Calculated properties

Compound, Space group, Case, Method, Remark, Result
PrNi2Ga3, Cmcm, (100) surface, DFT (r2SCAN), "on the PrGa side of (100), N next to Pr, H to Ga and Pr", "E_a(NH₃* dissociation, r2SCAN) 0.75 eV; r2SCAN dissociative adsorption energy of NH₃ (adjacent fragments) -1.41 eV; r2SCAN saddle-point energy for NH₃ dissociation -0.103 eV"
ZnCuMg(2 1 1) surface, #74, -, DFT (r2SCAN), -, surface energy σ 1.3 J m⁻²
Ir8SbAs23, Pm, (011) surface, DFT (r2SCAN), -, surface energy σ 1.4 J m⁻²
Ag3Al, P4/nmm, -, DFT (r2SCAN), -, rigidity modulus 23 GPa; E-modulus 64 GPa
IrZr₂, #140, -, DFT-LDA, -, compression modulus 149 GPa
Zr₃HfC₂(0001) surface, #164, -, DFT (r2SCAN), -, surface energy σ 1.6 J m⁻²
GeW₂O₈, #13, -, hybrid DFT (HSE06), -, net magnetic moment μ 0.0 μB/atom
bismuth scandate (BiScO₃), #161, -, r2SCANh, -, calculated E_gap 4.3 eV
GaInCu₂S₄(0 0 1) surface, #121, -, DFT (r2SCAN), -, "E_ad (intact CH₄, r2SCAN) -0.07 eV"
Zn2FeTi2AsP6O24, R3, -, r2SCAN+U, -, E_f -2.4 eV per atom
In₂CuAsTe₂, #119, temperature: 300, DFT (r2SCAN), -, "4-phonon to total scattering rate ratio for heat-carrying modes (phonon BTE, r2SCAN, 300 K) 16.2 %; phonon mean free path at 50% cumulative lattice thermal conductivity at 300 K (BTE, r2SCAN) 118.4 nm"
HgPt₇Ca₂P₃, #119, -, DFT (r2SCAN), -, net magnetic moment μ 0.0 μB/atom
zirconium silicon telluride (ZrSiTe), #129, (0 0 1) surface, DFT (r2SCAN), "on (001), next to Te and Zr", N₂ dissociation barrier starting from the gas-phase molecule at the r2SCAN level 4.38 eV; r2SCAN dissociative adsorption energy of N₂ (adjacent fragments) 2.98 eV
Tm₃O₄Cl, #63, -, hybrid DFT (HSE06), 4f levels left out, calculated E_gap 5.8 eV
Cd(C4H3O2N2)Cl·H2O, P21/c, -, hybrid DFT (HSE06), -, "calculated smallest direct band-gap energy E_g,dir 5.35 eV; calculated E_g (with SOC) 5.35 eV"
Ga₃Ca₂Si, #25, -, DFT (r2SCAN), -, compression modulus 58 GPa
Dy₂TeS₂, #71, "start: r²SCAN, carriers: holes", "G₀W₀@r2SCAN, with spin-orbit coupling where it matters, averaged at 300 K, over all directions", without spin-orbit coupling, ⟨m_h*⟩ (G₀W₀) 0.51 m₀
Al₄CdAs₄S, #31, start: r²SCAN, GW (G₀W₀@r2SCAN), -, calculated E_gap 2.6 eV
SnAg₂Se₃(1 1 -1) surface, #9, -, r2SCAN+rVV10, perhaps lowered by a distortion, surface energy σ 0.4 J m⁻²
Rh₃NiMg₄(10-11) surface, #166, spin-restricted, DFT (r2SCAN), -, work function 3.9 eV
GaZnON, #26, -, hybrid DFT (HSE06), -, calculated E_gap 1.8 eV
Ga₄Pu, #74, -, DFT (r2SCAN), -, mean atomic volume 19 Å³/atom
MgAl2GeN4, Pmn21, -, G0W0 with spin-orbit coupling, -, calculated E_gap 5.5 eV
Bi₂Sr, #11, -, r2SCAN+rVV10, -, E_f -0.7 eV per atom